Simulation summary

Calculations on Ca4GeTe4Se (space group I4) with vdW-DF3-opt2 (remark: doubtful: it includes the strain energy of another functional's geometry) yield a formation energy of -1.42 eV/atom.

Calculations on Zr8NbMoGa6 (space group I-42m) with BLYP (remark: doubtful: it includes the strain energy of another functional's geometry) yield a formation energy of -0.39 eV/atom.

With DFT-PBEsol, we obtain for Pd4AuIn (space group C2/m) a formation energy of -0.33 eV/atom.

Calculations on ZrAuGa (space group Pnma) with r2SCAN+D3(BJ)-ATM yield a formation energy of -0.68 eV/atom.

With DFT-PBEsol, we obtain for PdNiAu2Sn6 (space group P21/c) a formation energy of -0.25 eV/atom.

Calculations on CuSnO3 (space group R-3) with DFT-PBEsol yield a formation energy of -1.16 eV/atom.

Calculations on RbGeVCl6 (space group P312) with DFT-r2SCAN yield a formation energy of -1.52 eV/atom.

With DFT-PBEsol, we obtain for Ba2CdP2 (space group Ibam) a formation energy of -0.85 eV/atom.

Calculations on Nb4Ni (space group Fmmm) with MACE-MPA-0 (machine-learned potential) yield a formation energy of -0.05 eV/atom.

With r2SCAN+rVV10, we obtain for Sc6As2Se3S (space group C2) (remark: doubtful: it includes the strain energy of another functional's geometry) a formation energy of -1.86 eV/atom.

Calculations on Y3Al2S6 (space group C2/m) with LAK (remark: doubtful: it includes the strain energy of another functional's geometry) yield a formation energy of -1.59 eV/atom.

With PET-MAD-S 1.6 (machine-learned potential), we obtain for Y4InSeS2 (space group I-4m2) a formation energy of -1.76 eV/atom.

Calculations on Cs2CuMnI5Cl (space group Fmm2) with DFT-PBEsol yield a formation energy of -1.03 eV/atom.

With DFT-r2SCAN, we obtain for Lu4Hf3O12 (space group P-1) a formation energy of -3.86 eV/atom.

Calculations on Ba3PbCu4Te8 (space group I4mm) with DFT-HSE06 (remark: doubtful: it includes the strain energy of another functional's geometry) yield a formation energy of -0.86 eV/atom.

Calculations on ZrTiNi4Te6 (space group Pm) with rev-vdW-DF2 yield a formation energy of -0.50 eV/atom.

Calculations on Mg2SiGeP2As2 (space group C2) with DFT-PBEsol yield a formation energy of -0.30 eV/atom.

Calculations on RbMgSb (space group P4/nmm) with PET-OMAD-S (machine-learned potential) yield a formation energy of -0.59 eV/atom.

With DFT-PBEsol, we obtain for K3Rb2AuO2Te (space group P-4m2) a formation energy of -1.05 eV/atom.

Calculations on ScGaAl8N10 (space group Cm) with DFT (LDA) (remark: doubtful: it includes the strain energy of another functional's geometry) yield a formation energy of -1.57 eV/atom.

With DFT (LDA), we obtain for ZrV2B2 (space group I4/mmm) (remark: doubtful: it includes the strain energy of another functional's geometry) a formation energy of -0.66 eV/atom.

Calculations on YMn2PN (space group Cmcm) with DFT (LDA) (remark: doubtful: it includes the strain energy of another functional's geometry) yield a formation energy of -1.14 eV/atom.

Calculations on Ir4AlIn2Sn3 (space group P2/m) with OFR2 (remark: doubtful: it includes the strain energy of another functional's geometry) yield a formation energy of -0.32 eV/atom.

With SevenNet-0 (machine-learned potential), we obtain for Ti4Ta3VN4 (space group I4mm) a formation energy of -1.13 eV/atom.

Calculations on Hf3TiNi2Si4 (space group Amm2) with MS-B86bl yield a formation energy of -0.74 eV/atom.

Calculations on Mo2Re2S5TeSe2 (space group Pm) with PET-MAD-S 1.6 (machine-learned potential) (remark: doubtful: it includes the strain energy of another functional's geometry) yield a formation energy of -0.54 eV/atom.

With BEEF-vdW, we obtain for Mg2Zn3Ga4 (space group Fmmm) (remark: doubtful: it includes the strain energy of another functional's geometry) a formation energy of -0.02 eV/atom.

Calculations on SiO2 (space group P1) with DFT-PBEsol yield a formation energy of -2.84 eV/atom. When SiO2 (phase not stated) is measured, the formation enthalpy is -910.9 kJ/mol (298 K).

Calculations on V2In (space group I4/mmm) with PET-OMAD-S (machine-learned potential) yield a formation energy of 0.05 eV/atom.

Calculations on Ag2PbBr4 (space group C2/m) with vdW-DF2 (remark: doubtful: it includes the strain energy of another functional's geometry) yield a formation energy of -0.80 eV/atom.

Calculations on V8Cr (space group I4/mmm) with DFT-HSE06 (remark: doubtful: it includes the strain energy of another functional's geometry) yield a formation energy of 0.10 eV/atom.

With PET-OMat-S (machine-learned potential), we obtain for FePdPt3 (space group P-1) a formation energy of -0.16 eV/atom.